According to rigid-ion Morse (force field), Zn7MgO8 in Pm (-1% uniaxial strain along [001]) has a strain-induced change in total energy of 0.370 meV/atom and an axial stress under uniaxial loading (tensile positive) of -1.011 GPa.
According to PET-OMat-S (machine-learned potential), Pt2GeSi in Pmma (-1.5% biaxial strain in the (001) plane) has a strain-induced change in total energy of 5.069 meV/atom and an average in-plane normal stress (+ tensile, − compressive) of -3.523 GPa.
At the PET-MAD-S 1.6 (machine-learned potential) level, AlNO4 in P3121 (+1.5% shear strain between [0001] and [1-100]) shows a strain-induced change in total energy of 0.391 meV/atom and a stress in shear of 0.849 GPa.
According to PET-OMAD-S (machine-learned potential), kesterite SnZnCu2Se4 (-4.5% uniaxial strain along [001], other dimensions held) has a strain-induced change in total energy of 12.10 meV/atom and an axial stress under uniaxial loading (tensile positive) of -3.882 GPa.
At the rigid-ion Morse (force field) level, Li2GeO3 in Cmc21 (+1% biaxial strain in the (010) plane) shows a strain-induced change in total energy of 0.745 meV/atom and an average in-plane normal stress (+ tensile, − compressive) of 1.091 GPa.
According to PBE, ZnMg2O3 in Immm (-1% biaxial strain in the (010) plane) has a strain-induced change in total energy of 1.843 meV/atom and an average in-plane normal stress (+ tensile, − compressive) of -2.869 GPa.
At the PET-OMAD-S (machine-learned potential) level, a two-dimensional structure of Pt4SnSe10 (+1% biaxial strain in its plane) shows a strain-induced change in total energy of 1.818 meV/atom and a mean normal membrane stress (tension positive) of 0.724 N/m.
According to PET-MAD-S 1.6 (machine-learned potential), CsAgF3 perovskite in I4/mcm (+1.5% uniaxial strain along [110]) has a strain-induced change in total energy of 0.307 meV/atom and an axial stress under uniaxial loading (tensile positive) of 0.324 GPa.
At the GFN1-xTB (tight binding) level, In7P4As3 in Cm (-1.2% biaxial strain in the (001) plane) shows a strain-induced change in total energy of 2.302 meV/atom and an average in-plane normal stress (+ tensile, − compressive) of -1.140 GPa.
According to MACE-MPA-0 (machine-learned potential), RuZrSr2O6 in P4/mbm (+2% uniaxial strain along [110]) has a strain-induced change in total energy of 3.020 meV/atom and an axial stress under uniaxial loading (tensile positive) of 3.547 GPa.
At the PBEsol level, Zn2GeSiN4 in P21 (+1.5% biaxial strain in the (001) plane) shows a strain-induced change in total energy of 5.660 meV/atom and an average in-plane normal stress (+ tensile, − compressive) of 5.652 GPa.
At the LDA level, NiCo4Si10 in R-3m (+2.4% biaxial strain in the (10-10) plane, other dimensions held) (remark: doubtful) shows a strain-induced change in total energy of 19.04 meV/atom.
According to EAM (force field), alpha-Ti in P63/mmc (+2.25% uniaxial strain along [0001]) has a strain-induced change in total energy of 3.539 meV/atom and an axial stress under uniaxial loading (tensile positive) of 2.735 GPa.
According to GFN1-xTB (tight binding), MoWSe4 in P-6m2 (+1.2% shear strain between [1-100] and [11-20]) has a strain-induced change in total energy of 0.555 meV/atom and a stress in shear of 0.759 GPa.
At the revPBE level, SnSi3C4 in Amm2 (+4.5% uniaxial strain along [001], other dimensions held) shows a strain-induced change in total energy of 22.77 meV/atom and an axial stress under uniaxial loading (tensile positive) of 13.43 GPa.
At the PET-OMAD-S (machine-learned potential) level, Ti2VTa2C5 in R-3m (-1.5% biaxial strain in the (0001) plane) shows a strain-induced change in total energy of 7.475 meV/atom and an average in-plane normal stress (+ tensile, − compressive) of -8.102 GPa.